DFT results

crystal, symmetry, functional, result, experimental value
SnSe, Pm-3m, hybrid DFT (HSE06), density 6.77 g/cm³; energy above competing phases 322 meV/atom, SnSe (Pnma): density 6.18 g/cm³ (theoretical (fully dense) density)
Li5GaO4 (lithium gallium oxide), "Pmmn, No. 59", hybrid DFT (HSE06), theoretical band gap 5.8 eV, -